[PBEsol] β-AuTi3 (space group Pm-3n): Poisson's ratio (Voigt–Reuss–Hill average) = 0.277, polycrystalline longitudinal sound velocity = 5.421 km/s, S-wave velocity of the polycrystalline material = 3.010 km/s, Debye temperature derived from elastic moduli = 396.1 K
[PBEsol] Ca2Ni3Sn (space group R-3m): volume per atom = 17.2 A^3/atom
[PBEsol] ordered Cd0.4Zn0.6S0.2Se0.8 (space group R3m), -3% biaxial strain in the (11-20) plane: lowest optical-branch frequency at the BZ center (negative for an imaginary mode) = 25.06 1/cm
[PET-MAD-S 1.6 (machine-learned potential)] Sn5C4Ge (space group I-4): bulk modulus B = 106 GPa
[CHGNet 0.3.0 (machine-learned potential)] AlIn2P3 (space group P-3m1), -1% biaxial strain in the (0001) plane: energy relative to the unstrained structure = 0.834 meV per atom, mean in-plane stress (negative in compression) = -0.789 GPa
[PET-OMat-S (machine-learned potential)] ordered Sr2Cd0.5Hg0.5As2 (space group Cm), -0.5% biaxial strain in the (001) plane (remark: without LO-TO splitting): ω_max(Γ) = 169 1/cm
[PBEsol] Mg2V4CN (space group P-3m1) (remark: without LO-TO splitting): ω_max(Γ) = 724 1/cm
[vdW-DF] Mg3Sr (space group Fm-3m): formation enthalpy = -0.06 eV atom⁻¹
[MACE-MPA-0 (machine-learned potential)] Pb4Hg2S3Se3 (space group C2/m): formation enthalpy = -0.36 eV atom⁻¹
[PBEsol] COZr2 (space group R-3m): lowest optical-branch frequency at the BZ center (negative for an imaginary mode) = 182.9 1/cm, phonon resistivity ρph perpendicular to c at T = 300 K = 11.81 μΩ-cm, phonon-limited electrical resistivity ρc at 300 K = 31.98 μΩ-cm, dimensionless electron–phonon coupling λel-ph = 0.454, electronic mean free path at T = 300 K = 7.940 nm
[HSE06] PdPtZnZr (space group Imm2), on the lattice of ZrPtNiZn: calculated electronic band gap = 0.00 eV
[PBEsol] PtRhScZn (space group F-43m): density of electronic states g(E) within roughly 0.2 eV on either side of the Fermi level = 0.453 states/eV per atom, mean Fermi velocity ⟨vF⟩ = 3.792 10⁵ m/s, direction-averaged ωp = 3.973 eV, direction-averaged resistivity scaling figure of merit (ρ0λ) = 16.06 10⁻¹⁶ Ω m²
[PET-OMat-S+D3(BJ) (machine-learned potential)] CLiTl (space group F-43m): formation enthalpy = 0.72 eV atom⁻¹
[PBEsol] Pd2Re (space group Cmcm), on the lattice of ReNi2: density of electronic states g(E) within roughly 0.2 eV on either side of the Fermi level = 0.561 states/eV per atom
[HISS] Ca2O4Sn (space group Pbam), -3% biaxial strain in the (001) plane: calculated smallest direct gap = 5.736 eV, energy relative to the unstrained structure = 21.44 meV per atom, mean in-plane stress (negative in compression) = -9.172 GPa; vs experiment: unstrained Ca2O4Sn (Pbam): band gap 5.05 eV
[MVS] Ba2CrO4 (space group I4/mmm): density of electronic states g(E) within roughly 0.2 eV on either side of the Fermi level = 0.472 states/eV per atom, spin polarization ratio near the Fermi energy = 100 %, maximum spin magnetic moment on a single atom = 2.086 μB
[TASK] MgCdHg3S5 (space group R3m): hole effective mass mh* harmonically averaged over directions = 0.338 m_0
[r2SCAN] AuCu3In8 (space group Pm-3m): bulk modulus B = 70 GPa
[PBEsol] ordered Mg0.75Zn0.25S (space group R-3m) (remark: without LO-TO splitting): ω_max(Γ) = 387 1/cm
[PBEsol] Sc2GaAlN4 (space group I-4): bulk modulus B = 167 GPa
[PET-OMat-S (machine-learned potential)] Mg2N2Zr (space group P-3m1), -2% uniaxial strain along [0001]: energy relative to the unstrained structure = 2.780 meV per atom, longitudinal stress in uniaxial tension (+) or compression (−) = -3.243 GPa
[PBEsol] Ag2Te (space group P6_3/mmc): lowest optical-branch frequency at the BZ center (negative for an imaginary mode) = 22.66 1/cm
[HSE06] La3NiAg2 (space group P4/mmm): density of electronic states g(E) within roughly 0.2 eV on either side of the Fermi level = 0.824 states/eV per atom
[r2SCAN] AsMgPd5 (space group P4/mmm): ρ_calc = 9.514 g cm⁻³, mean NN distance = 2.581 Å, lattice parameter along the a axis = 3.971 Å, cell parameter along the c axis = 6.987 Å, d_avg (Pd site to first-shell neighbours) = 2.778 Å